Task: estimate the r2SCAN result for Ta4NbRu3 [P4/mmm].
Answer: real permittivity ε′ at 633 nm 13 and imaginary part of the dielectric function at 633 nm 44

Task: estimate the r2SCAN result for MnPt5 [C2/m].
Answer: G 77.1 GPa, Young's modulus (Y) 209 GPa, Poisson coefficient 0.35, theoretical density 18.9 g/cm3, bulk modulus under hydrostatic loading 237 GPa and universal elastic anisotropy index 0.38

Task: estimate the r2SCAN result for HfIr2Si2 [P4/nmm].
Answer: shortest Ir–Si bond length 2.29 Å and shortest Hf–Si bond length 2.97 Å

Task: estimate the r²SCAN+rVV10 result for RbCuSe4 [P212121].
Answer: magnitude of e²qQ/h at the Cu site 12.8 MHz and highest zero-field quadrupole resonance frequency of the Cu nuclei 6.65 MHz

Task: estimate the r2SCAN result for Ca2AgIn8 [P4/mmm].
Answer: single-crystal elastic constant C11 75.3 GPa, single-crystal elastic constant C12 23.4 GPa, single-crystal elastic constant C13 36.5 GPa, single-crystal elastic constant C33 66.7 GPa, single-crystal elastic constant C44 22.1 GPa and single-crystal elastic constant C66 16.3 GPa

Q: What does r²SCAN+rVV10 shifted to the HSE06 gap give for Al7Se10 [R32]?
A: The refractive index n (λ → ∞) is 2.35, the electronic dielectric constant is 5.51, the refractive index at a wavelength of 589 nm is 2.46, the Δn(λ → ∞) is 0.007, the double refraction for 589 nm light is 0.013 and the Abbe number is 16.

Task: estimate the r²SCAN+rVV10 result for Ba2SiAsP [Pmmn].
Answer: shortest Si–As bond length 2.33 Å, shortest Si–P bond length 2.38 Å and shortest Ba–P bond length 3.22 Å

Q: What does r²SCAN+U+rVV10 give for EuFe2Cl8 [P2/c]?
A: The CBM effective mass is 11.00 m_e.

Task: estimate the r2SCAN result for BaNiCuAs2 [I-4m2].
Answer: real permittivity ε′ at 633 nm 0.37 and imaginary part of the dielectric function at 633 nm 6.7

Q: What does r2SCAN give for Zr2IrAl3 [R-3m]?
A: The N(EF) is 0.51 per eV per atom.

Q: What does r2SCAN give for Ti4WAl3 [P4/mmm]?
A: The N(EF) is 0.82 per eV per atom.

Q: What does r²SCAN+U give for SnV5(PO4)6 [P1]?
A: The formation energy from the elements is -2.47 eV/atom.

Q: What does r²SCAN+rVV10 give for Sr3Mg2As4 [C2/m]?
A: The single-crystal elastic constant C11 is 101 GPa, the single-crystal elastic constant C12 is 22.9 GPa, the single-crystal elastic constant C13 is 20.0 GPa, the single-crystal elastic constant C22 is 92.8 GPa, the single-crystal elastic constant C23 is 36.6 GPa and the single-crystal elastic constant C33 is 86.7 GPa.

Q: What does r2SCAN give for AgZn6Ga12 [R-3]?
A: The bare Drude plasma energy is 5.57 eV, the minimum unscreened plasma energy over polarizations is 5.45 eV, the lowest plasmon energy ħω_pl is 13.43 eV, the plasmonic figure of merit −ε′/ε″ at 633 nm is 1.1, the solar absorptance at zero transmittance is 18 % and the fraction of daylight transmitted by a 10-nm-thick film is 11 %.

Task: estimate the r²SCAN+rVV10 result for CsKTlCl3 [P21/m].
Answer: n(Cs 5p) per atom summed over filled states 6.0, Cs 5p-band center vs. VBM (occupied states) -6.57 eV, n(K 3p) per atom summed over filled states 6.0, K 3p-band center vs. VBM (occupied states) -11.75 eV, n(Tl 6s) per atom summed over filled states 1.9 and Tl 6s-band center vs. VBM (occupied states) -3.17 eV

Task: estimate the r2SCAN result for Sr2CaAl [P4/mmm].
Answer: mean atoms-in-molecules (AIM) basin volume for Sr 26.1 Å³, mean atoms-in-molecules (AIM) basin volume for Ca 55.2 Å³ and mean atoms-in-molecules (AIM) basin volume for Al 52.2 Å³

Q: What does r2SCAN give for ZrSi [Pnma]?
A: The mean Bader effective charge QB of Zr is 1.33 e and the mean Bader effective charge QB of Si is -1.33 e.

Task: estimate the r2SCAN result for LaPdGa3Ge [I4mm].
Answer: average imaginary part of the interband relative permittivity (800–2500 nm) 39

Q: What does r²SCAN+rVV10 give for GeCl4 [P21/c]?
A: The mean Bader effective charge QB of Ge is 1.96 e and the mean Bader effective charge QB of Cl is -0.49 e.

Q: What does r²SCAN+rVV10 give for CaPt4Bi12 [Im-3]?
A: The lightness in the CIE L*a*b* color space is 82, the color coordinate a* is 0.00, the CIELAB b* (+ yellow, − blue) is 3 and the C* is 3.

Q: What does r2SCAN give for LiNb2O4 [Pnnm]?
A: The formation energy from the elements is -2.58 eV/atom.

Q: What does r2SCAN give for VMnCoRu [F-43m]?
A: The plasma energy is 2.48 eV, the RMS Fermi velocity is 3.53 ×10⁵ m/s, the resistivity–mean free path product (ρλ) is 30.8 ×10⁻¹⁶ Ω m² and the transport spin polarization Pt is 18 %.

Task: estimate the r²SCAN+rVV10 result for Ba3SrS [Pm-3m] (remark: metallic, and in good metals electrons carry most of the heat).
Answer: bulk modulus divided by modulus of rigidity 1.76, compressional wave velocity 3.04 km/s, transverse wave speed cT 1.73 km/s, Debye sound velocity vD 1.92 km/s, Debye temperature TD 154 K and κph,min 0.26 W/(m K)

Q: What does r2SCAN give for Mg3Ni2PtIn3 [P-62m]?
A: The plasma energy is 4.57 eV, the RMS Fermi velocity is 6.25 ×10⁵ m/s, the resistivity–mean free path product (ρλ) is 16.2 ×10⁻¹⁶ Ω m², the lowest Drude plasma frequency is 4.02 eV, the max. plasma freq. is 4.83 eV and the resistivity scaling figure of merit ρλ for the best axis is 15.7 ×10⁻¹⁶ Ω m².

Task: estimate the r²SCAN+rVV10 result for PbZrO3 [R-3].
Answer: computed energy gap 3.24 eV

Task: estimate the r²SCAN shifted to the HSE06 gap result for LaAlH6 [R-3m].
Answer: refractive index n (λ → ∞) 2.26, electronic dielectric constant 5.12, refractive index at a wavelength of 589 nm 2.37, Δn(λ → ∞) 0.039, double refraction for 589 nm light 0.037 and Abbe number 16

Q: What does r2SCAN give for FeNi12Pt3 [P4/mmm]?
A: The magnetic moment per atom is 0.85 μB/atom.

Q: What does r²SCAN+U shifted to the HSE06 gap give for SrBiFeTiO6 [R3]?
A: The refractive index perpendicular to the c axis at 589 nm is 2.42 and the index of refraction along c at a wavelength of 589 nm is 2.33.

Q: What does r2SCAN give for La2RhAgGa [P21/m]?
A: The bare Drude plasma energy is 2.88 eV, the minimum unscreened plasma energy over polarizations is 2.50 eV, the lowest plasmon energy ħω_pl is 11.82 eV, the plasmonic figure of merit −ε′/ε″ at 633 nm is 0.14, the solar absorptance at zero transmittance is 41 % and the fraction of daylight transmitted by a 10-nm-thick film is 28 %.

Task: estimate the r²SCAN+rVV10 result for CsHI3 [P-1].
Answer: energy above hull (E_hull) 37 meV atom⁻¹, cohesive energy 2.22 eV/atom, theoretical density 4.21 g/cm3 and ΔHf (incl. SOC) -0.717 eV/atom

Q: What does HSE06 give for RbPbScCl6 [P-31c]?
A: The computed smallest direct gap is 5.03 eV, the computed fundamental gap including spin–orbit effects is 4.57 eV and the computed min. direct gap (incl. SOC) is 4.57 eV.

Task: estimate the r2SCAN result for Hf4RhZn3 [P4/mmm].
Answer: average imaginary part of the interband relative permittivity (800–2500 nm) 32